{"formula": "sinoite (Si2N2O)", "case": "C_{N}–B_{Si} complex, charge -1, spin 1/2, about C1 symmetry, nucleus: C with 1 B at 1.63 Å and 2 Si at 1.81 Å, part of the defect and with the most spin", "xc": "r²SCAN on HSE06 geometries", "N↑ − N↓ in the atom's Voronoi cell [electrons]": 0.789}
{"formula": "MgO", "case": "Cu_{Mg}, charge +1, spin 1, about Oh symmetry, nucleus: Cu with 6 O at 2.03 Å, part of the defect and with the most spin", "xc": "r²SCAN on HSE06 geometries", "N↑ − N↓ in the atom's Voronoi cell [electrons]": 0.969}
{"formula": "rutile SnO2", "sg": "P42/mnm", "case": "Zn_{Sn}–F_{O} complex, charge 0, spin 1/2, about Cs symmetry, nucleus: Sn with 6 O at 2.01 to 2.14 Å, 2.14 Å from the atom with the most spin", "xc": "PBEsol on HSE06 geometries", "N↑ − N↓ in the atom's Voronoi cell [electrons]": -0.005}
{"formula": "4H-SiC", "case": "Ru_{i}, 4H polytype, charge +1, spin 1/2, about Cs symmetry, nucleus: Si with 4 C at 1.84 to 1.88 Å, 4.01 Å from the atom with the most spin", "xc": "r²SCAN on HSE06 geometries", "N↑ − N↓ in the atom's Voronoi cell [electrons]": 0.031}
{"formula": "ferroelectric orthorhombic HfO2", "case": "N_{O}–Mg_{Hf} complex, charge +2, spin 1/2, on the O site with 3 Hf at a mean 2.10 Å, about C1 symmetry, nucleus: Hf with 6 O at 2.05 to 2.22 Å and 1 N at 2.31 Å, 2.31 Å from the atom with the most spin", "xc": "r²SCAN on HSE06 geometries", "remark": "the electron may be partly the host's own", "N↑ − N↓ in the atom's Voronoi cell [electrons]": 0.006}
{"formula": "A-La2O3", "case": "v_{La}–Hf_{La} complex, charge -3, spin 1/2, about C1 symmetry, nucleus: La with 7 O at 2.32 to 2.90 Å, 3.75 Å from the atom with the most spin", "xc": "r²SCAN on HSE06 geometries", "remark": "not fully relaxed; probably depends on the cell's size", "N↑ − N↓ in the atom's Voronoi cell [electrons]": 0.102}
{"formula": "monoclinic ZrO2", "sg": "P21/c", "case": "v_{O}–Ti_{Zr} complex, charge -1, spin 1/2, on the O site with 3 Zr at a mean 2.09 Å, about C1 symmetry, nucleus: O with 2 Zr at 2.03 to 2.12 Å and 1 Ti at 2.04 Å, 2.04 Å from the atom with the most spin", "xc": "r²SCAN on HSE06 geometries", "N↑ − N↓ in the atom's Voronoi cell [electrons]": 0.009}
{"formula": "HfZrO4", "sg": "Pc", "case": "Ta on Hf's site, polar orthorhombic phase, Hf and Zr in alternate (001) planes, charge 0, spin 1/2, about C1 symmetry, nucleus: Hf with 7 O at 2.03 to 2.27 Å, 3.77 Å from the atom with the most spin", "xc": "DD-PBE0 on HSE06 geometries", "N↑ − N↓ in the atom's Voronoi cell [electrons]": 0.005}
{"formula": "GaN", "case": "F_{i}–Fe_{Ga} complex, charge -1, spin 5/2, about Cs symmetry, nucleus: Fe with 1 F at 1.95 Å and 4 N at 1.98 to 2.06 Å, part of the defect and with the most spin", "xc": "PBEsol on HSE06 geometries", "N↑ − N↓ in the atom's Voronoi cell [electrons]": 3.868}
{"formula": "diamond cubic Si", "sg": "Fd-3m", "case": "Au on Si's site next to S on Si's site, charge 0, spin 1/2, about Cs symmetry, nucleus: Au with 3 Si at 2.35 to 2.38 Å and 1 S at 2.77 Å, part of the defect and with the most spin", "xc": "DD-PBE0 on HSE06 geometries", "N↑ − N↓ in the atom's Voronoi cell [electrons]": 0.193}
{"formula": "alpha-Al2O3", "sg": "R-3c", "case": "interstitial Ru, charge +1, spin 1/2, about Ci symmetry, nucleus: Ru with 6 O at 2.08 to 2.23 Å and 2 Al at 2.23 to 2.24 Å, part of the defect and with the most spin", "xc": "PBEsol on HSE06 geometries", "N↑ − N↓ in the atom's Voronoi cell [electrons]": 0.716}
{"formula": "tetragonal HfSiO4", "sg": "I41/amd", "case": "Y_{Hf}–P_{Si} complex, charge -1, spin 1/2, about C1 symmetry, nucleus: Hf with 8 O at 2.08 to 2.28 Å, 3.45 Å from the atom with the most spin", "xc": "PBEsol on HSE06 geometries", "remark": "this charge is never the stable one", "N↑ − N↓ in the atom's Voronoi cell [electrons]": 0.010}
{"formula": "Ge", "case": "F_{i}–v_{Ge} complex, at the measured lattice, charge -1, spin 1, about Cs symmetry, nucleus: Ge with 4 Ge at 2.45 to 2.47 Å, 4.17 Å from the atom with the most spin, mean of 2 alike", "xc": "r²SCAN on HSE06 geometries", "remark": "the ground state is unsure; probably depends on the cell's size", "N↑ − N↓ in the atom's Voronoi cell [electrons]": 0.036}
{"formula": "tetragonal TiSrO3", "case": "Ru_{Ti}, charge 0, spin 1, about C1 symmetry, nucleus: Ru with 6 O at 1.90 to 2.01 Å, part of the defect and with the most spin", "xc": "r²SCAN on HSE06 geometries", "remark": "some of the distortion may be the host's own", "N↑ − N↓ in the atom's Voronoi cell [electrons]": 1.381}
{"formula": "GaP", "case": "Si_{Ga}–O_{P} complex, charge +1, spin 1/2, about Cs symmetry, nucleus: P with 4 Ga at 2.33 to 2.37 Å, 2.33 Å from the atom with the most spin, mean of 2 alike", "xc": "DD-PBE0 on HSE06 geometries", "remark": "this charge is never the stable one", "N↑ − N↓ in the atom's Voronoi cell [electrons]": 0.039}
{"formula": "GaAs", "case": "Si_{As}–Ga_{As} complex, charge +1, spin 1, about Cs symmetry, nucleus: Ga with 3 Ga at 2.55 to 2.59 Å, part of the defect and with the most spin", "xc": "PBEsol on HSE06 geometries", "remark": "the ground state is unsure; a mean over unlike nuclei or directions; not a gapped ground state in this method", "N↑ − N↓ in the atom's Voronoi cell [electrons]": 0.408}
{"formula": "cubic Y2O3", "case": "v_{Y}–v_{O} complex, charge 0, spin 1/2, on the Y site with 6 O at a mean 2.28 Å, about C1 symmetry, nucleus: Y with 6 O at 2.21 to 2.36 Å, 2.34 Å from the atom with the most spin", "xc": "r²SCAN on HSE06 geometries", "remark": "this charge is never the stable one", "N↑ − N↓ in the atom's Voronoi cell [electrons]": -0.009}
{"formula": "cubic diamond (C)", "case": "Au_{C}, charge +1, spin 1, about C3v symmetry, nucleus: C with 3 C at 1.49 to 1.51 Å and 1 Au at 1.90 Å, 1.9 Å from the atom with the most spin, mean of 3 alike", "xc": "r²SCAN on HSE06 geometries", "N↑ − N↓ in the atom's Voronoi cell [electrons]": 0.347}
{"formula": "alpha-quartz SiO2", "case": "Cd_{Si}, charge +1, spin 3/2, about C1 symmetry, nucleus: Si with 4 O at 1.60 to 1.67 Å, 1.67 Å from the atom with the most spin", "xc": "HSE", "remark": "a lower, rearranged state exists", "N↑ − N↓ in the atom's Voronoi cell [electrons]": 0.003, "Ns↑ − Ns↓ in the atom's PAW sphere [electrons]": -0.004, "Np↑ − Np↓ in the atom's PAW sphere [electrons]": -0.005, "d-orbital spin population in the atom's PAW sphere [electrons]": 0.005}
{"formula": "ZnO", "case": "Li_{i}–Cu_{Zn} complex, charge +1, spin 1/2, about C1 symmetry, nucleus: Cu with 4 O at 1.87 to 2.29 Å and 1 Li at 2.41 Å, part of the defect and with the most spin", "xc": "DD-PBE0 on HSE06 geometries", "N↑ − N↓ in the atom's Voronoi cell [electrons]": 0.756}
{"formula": "zinc-blende BN", "case": "Ti_{B}, charge -1, spin 1, about Td symmetry, nucleus: Ti with 4 N at 1.89 Å, part of the defect and with the most spin", "xc": "r²SCAN on HSE06 geometries", "N↑ − N↓ in the atom's Voronoi cell [electrons]": 1.426}
{"formula": "InP", "case": "v_{In}–S_{P} complex, charge 0, spin 1, about Cs symmetry, nucleus: P with 4 In at 2.56 Å, 4.05 Å from the atom with the most spin, mean of 2 alike", "xc": "HSE", "remark": "the ground state is unsure", "N↑ − N↓ in the atom's Voronoi cell [electrons]": 0.042, "Ns↑ − Ns↓ in the atom's PAW sphere [electrons]": 0.002, "Np↑ − Np↓ in the atom's PAW sphere [electrons]": 0.024}
{"formula": "monoclinic ZnGaInO4", "sg": "P2/m", "case": "v_{Ga}–W_{In} complex, Ga and Zn ordered in rows, charge -1, spin 1/2, on the In site with 6 O at a mean 2.19 Å, about C1 symmetry, nucleus: Ga with 5 O at 1.79 to 2.14 Å, 3.62 Å from the atom with the most spin", "xc": "r²SCAN on HSE06 geometries", "remark": "sensitive to the k-mesh", "N↑ − N↓ in the atom's Voronoi cell [electrons]": 0.004}
{"formula": "beta-Si3N4", "case": "Si_{N}–O_{N} complex, charge -1, spin 1/2, on the N site with 3 Si at a mean 1.74 Å and the N site with 3 Si at a mean 1.74 Å, about C1 symmetry, nucleus: Si with 3 Si at 2.17 to 2.19 Å, part of the defect, 2.54 Å from the atom with the most spin", "xc": "PBEsol on HSE06 geometries", "N↑ − N↓ in the atom's Voronoi cell [electrons]": 0.114}